Calculated properties

Within transition-state theory on r²SCAN+rVV10 (no better than guessing on published processes), the initial uptake of MoO2Cl2 after the inhibitor butylphosphonic acid (100 Pa; a full layer wherever it stays) on bare TiN(100) versus amorphous HfO2 with 6.7 OH per nm² (precursor at 10 Pa) (remark: this method missed its lab check on sticking probabilities; first steps on ideal surfaces, not a film's selectivity; one patch of a glass that a learned potential made; the limits are for a further step that takes 1 s or no time; this approach missed its lab check on selectivity; uptake on HfO2 is rough; uptake on TiN(100) is rough) is found to have a lower limit of log10 of the uptake rate on TiN(100) over that on HfO2 (250 °C) of -31.4, a lower limit of log10 of the uptake rate on TiN(100) over that on HfO2 (400 °C) of -27.6, a lower limit of log10 of the uptake rate on TiN(100) over that on HfO2 (550 °C) of -25.3, a upper limit of log10 of the uptake rate on TiN(100) over that on HfO2 (250 °C) of -19.2, a upper limit of log10 of the uptake rate on TiN(100) over that on HfO2 (400 °C) of -15.2 and a upper limit of log10 of the uptake rate on TiN(100) over that on HfO2 (550 °C) of -12.7.